DFT results

According to HSE03, trigonal Al5InAs6 in P-31m has a theoretical bandgap energy of 0.00 eV. According to DFT (r2SCAN), orthorhombic La3In2 in Immm has a density of states within about 0.2 eV of the Fermi energy of 0.776 states/eV per atom. At the DFT (LDA) level, LiMoOsIn in F-43m shows a theoretical bandgap energy of 0.00 eV. According to DFT-PBEsol, rhombohedral LaPdAuZn in R3m has a density of states within about 0.2 eV of the Fermi energy of 0.493 states/eV per atom, a Fermi velocity averaged over the Fermi surface of 5.727 10⁵ m/s, a GH of 31.72 GPa, an isotropic Young's modulus in the Voigt–Reuss–Hill (VRH) scheme of 85.31 GPa, a c11 of 148.4 GPa and a c12 of 76.51 GPa. At the optB86b-vdW level, hexagonal Y3NiLi2Al3 in P-62m shows a density of states within about 0.2 eV of the Fermi energy of 0.979 states/eV per atom and a largest local magnetic moment (spin contribution) of 0.000 Bohr magnetons. At the SOGGA11 level, rhombohedral Al4PAsSb2 in R3m shows an E_f of -0.38 eV/atom. At the DFT (r2SCAN) level, Sb6S2Se2Te5 in C2/m (remark: doubtful: it includes the strain energy of another functional's geometry) shows an E_f of -0.17 eV/atom. At the DFT-PBEsol level, HgO in Pmmn shows a theoretical lowest direct band-gap energy E_dir of 0.938 eV. At the TASK level, monoclinic CaPb3Te2Br4 in Pm shows a conduction-band effective mass of 0.46 m₀. At the r2SCAN+rVV10 level, tetragonal BaCa2LaCu in P4/mmm shows a density of states within about 0.2 eV of the Fermi energy of 1.086 states/eV per atom. According to RPA@r2SCAN, monoclinic BiSb3Se6 in Pm has a mixing energy relative to Bi2Se3 and Sb2Se3 in the R-3m structure of -0.455 meV per atom. According to PET-OMat-S (machine-learned potential), tetragonal Sc3Co2Ga in P4/mmm (-1.2% uniaxial strain along [001]) (remark: without LO-TO splitting) has a highest Γ-point phonon frequency of 292 cm⁻¹.